{"formula": "RuO3 adsorbed on Ru(0001) precovered with 7.9 CO per nm²", "case": "1.02 nm² cell", "xc": "RPBE//rev-vdW-DF2", "remark": "the same calculation in rev-vdW-DF2 missed its lab check on clean surfaces", "binding energy to the surface (negative if bound) [eV]": -1.42, "shift in adsorption energy vs. the clean surface (positive if weaker) [eV]": 2.14}
{"formula": "Si0.75Ge0.25(001)-(2×1) at the Si in-plane lattice parameter (ε = −1.0%), otherwise clean", "case": "reaction H* + H* → H2(g) (recombinative desorption) at neighbouring atoms of two dimers in one row (Ge-H and Ge-H), A = 2.36 nm² per surface cell", "xc": "r2SCAN+rVV10", "remark": "one random arrangement of the alloy", "ΔZPE‡ [eV]": -0.11, "zero-point vibrational energy (ZPVE) correction to the reaction energy for forming the separated products [eV]": -0.14}
{"formula": "reaction NH2* → NH* + H* on Mo(110) precovered with 12.5 NH per nm²", "case": "in-plane cell area 1.12 nm²", "xc": "RPBE//rev-vdW-DF2", "remark": "not checked against measurements; the layer rearranges into a higher form than its reference, and a lower one may exist", "ΔE of reaction with adsorbates at infinite separation [eV]": -0.19}
{"formula": "CH2CNH adsorbed on the Al-terminated RuAl(100) surface", "xc": "rev-vdW-DF2", "remark": "this method missed its lab check", "binding energy to the surface (negative if bound) [eV]": -2.45, "formation energy relative to CH4(g), NH3(g) and H2(g) [eV]": 1.85}
{"formula": "amorphous In-Ga-Zn oxide (In:Ga:Zn = 5:1:3)", "case": "In atom (with a share of the trapped electrons; neighbours O at 2.10, 2.23 and 2.26 Å; nearest metal Zn at 2.55 Å; 2.17 Å from the defect) at an O vacancy holding one H (charge -1; as H on metal; the missing O was bonded to 2 In, 1 Ga and 1 Zn; nearest metals Ga at 2.0 Å, In at 2.2 Å, In at 2.2 Å, Zn at 2.3 Å and In at 3.4 Å)", "xc": "r²SCAN", "remark": "a learned potential made the glass; it may ionize in a larger cell; metals trap two of the electrons, and in HSE06 such forms are almost never as stable as charge +1", "Δns in the atomic sphere relative to the same atom without the defect": 0.29}
{"formula": "Cu(CH3CH(CH2)NC(CH3)NCH(CH3)CH3)* → Cu* + CH3CH(CH2)NC(CH3)NCH(CH3)CH3* on θ-CuAl2(001) (Al termination)", "xc": "harmonic transition-state theory on rev-vdW-DF2", "remark": "this method missed its lab check on barriers; the surface itself rearranges; the saddle has no imaginary mode on a rigid slab", "log₁₀(k_−1/s⁻¹), reverse step, per site with θ = 1 for each reacting adsorbate, T = 300 °C": 6.4}
{"formula": "PF2 adsorbed on Si-terminated hexagonal MoSi2(10-11)", "xc": "optB88-vdW//rev-vdW-DF2", "remark": "the same calculation in rev-vdW-DF2 missed its lab check; the surface itself rearranges", "formation energy relative to HF(g), PH3(g) and H2(g) [eV]": -2.12}
{"formula": "clean α-Al2O3(0001) slab", "case": "surface O atom (bonded to H and 3 Al; donating an H bond to O; 0.1 Å below the adsorbate-free surface's top heavy atom) beside reacted acetylacetone (enol) (split into C5H7O2 (on Al) and H (on O)), surface coverage 0.73 nm⁻²", "xc": "HSE06 ΔSCF on r2SCAN+rVV10 geometries", "remark": "other products may be lower", "O 1s core-level binding energy (CLBE, from the surface's pre-adsorption vacuum level, aligned to one measured peak) [eV]": 537.88, "EB(O 1s) − EB(substrate O 1s) [eV]": 2.64}
{"formula": "unsupported 6-cation-layer (001) slab cleaved from ferroelectric o-ZrO2 (Pca21)", "case": "polarization axis c, -3% applied biaxial strain, 1 OH⁻ bound to the positively poled surface and as many H⁺ to the negatively poled one per 25 Å² cell", "xc": "r2SCAN on r2SCAN+rVV10 geometries", "remark": "not checked against measurements; rough, as the bare film leaves this phase", "adsorption energy ΔE_ads of H2O on the bare slab, normalized per pair of surface charges added (negative if stabilizing) [eV]": -0.149}
{"formula": "elementary step AlH(CH2CHCH2)* → AlH* + CH2CHCH2* on CoAl(110) with mixed Al/Co termination", "xc": "harmonic transition-state theory on rev-vdW-DF2", "remark": "this method missed its lab check on barriers; the barrier may be too low, as DFT didn't follow the whole path", "decadic logarithm of the forward rate coefficient in s⁻¹ at 200 °C": 3.5, "decadic logarithm of the forward rate coefficient in s⁻¹ at 300 °C": 5.3, "decadic logarithm of the forward rate coefficient in s⁻¹ at 400 °C": 6.6, "log₁₀(k_−1/s⁻¹), reverse step, per site with θ = 1 for each reacting adsorbate, T = 300 °C": 3.9}
{"formula": "Cl-covered Si(001)-2×1", "case": "reaction SiH4(g) + Cl* → H* + SiH3Cl(g) (exchange with a surface group; the two bonds swap partners) at a surface Ge atom next to Si, 2.36 nm² cell", "xc": "rev-vdW-DF2//r2SCAN+rVV10", "remark": "not checked against measurements; other bonds change too", "energy of the separated products relative to the separated reactants [eV]": -0.19, "product-complex energy relative to the separated reactants (products adsorbed, not yet desorbed) [eV]": -0.07}
{"formula": "H transfer from H2O* to hfac* to form Hhfac* and OH* on the Rh(211) surface", "case": "Hhfac: hexafluoroacetylacetone (enol), hfac: hexafluoroacetylacetonate", "xc": "optB88-vdW//rev-vdW-DF2", "remark": "the same calculation in rev-vdW-DF2 missed its lab check", "E_act vs. separately adsorbed reactants [eV]": 0.39}
{"formula": "β-Si3N4(0001) with 6.0 surface NH2 and 6.0 surface NH species per square nanometre", "case": "reaction N-H* + RuCp2 → N-Ru(C5H5)* + CpH (first ligand exchange), A = 1.50 nm² per surface cell", "xc": "r2SCAN+rVV10", "difference in zero-point energy between the transition state and the adsorbed state [eV]": -0.14, "ZPE correction to the transition state energy, referenced to the separated reactants [eV]": -0.12, "change in the pre-reaction adsorption energy on including ZPE [eV]": 0.02, "ZPE(separated products) − ZPE(separated reactants) [eV]": -0.10}
{"formula": "amorphous In-Ga-Zn-O (In:Ga:Zn = 1:1:2)", "case": "In atom (neighbours O at 2.06, 2.08, 2.19 and 2.26 Å; H at 1.81 Å; nearest metal Zn at 2.85 Å; 1.81 Å from the defect) at an O vacancy holding two H (charge +1; as two H on metals; the missing O was bonded to 1 In and 3 Zn; nearest metals Zn at 1.8 Å, Zn at 2.1 Å, In at 2.1 Å, Zn at 2.6 Å and Zn at 3.5 Å)", "xc": "r²SCAN", "remark": "a learned potential made the glass; this form is never the stable one in HSE06", "Ns↑ − Ns↓ in the atom's PAW sphere [electrons]": 0.010, "p-orbital spin population in the atom's PAW sphere [electrons]": 0.022, "d contribution to the atomic spin moment inside the PAW sphere [electrons]": 0.011}
{"formula": "amorphous In-Ga-Zn oxide (In:Ga:Zn = 2:1:1)", "case": "O atom (neighbours Ga at 1.82 Å (which has 4 O), In at 2.19 Å (6 O), In at 2.34 Å (6 O), In at 2.35 Å (5 O)), defect-free, quenched sample 4", "xc": "r2SCAN ΔSCF", "remark": "not checked against measurements; a learned potential made the glass", "ΔBE(O 1s) relative to the O mean in the defect-free film [eV]": -0.18}
{"formula": "t-HfO2 (101) slab in vacuum (P42/nmc, 2 cation layers)", "case": "indices defined for lattice constants 3.6, 3.6, 5.2 Å, nothing adsorbed", "xc": "r2SCAN on r2SCAN+rVV10 geometries", "remark": "not checked against measurements", "surface energy per unit area (mean of both faces) [J/m^2]": 1.25, "energy measured from that of the bulk P21/c monoclinic structure [meV per cation]": 1018.4, "parent-crystal ΔE vs. bulk monoclinic (P21/c) [meV per cation]": 147.5, "magnitude of the vacuum potential step across the slab [eV]": 0.00}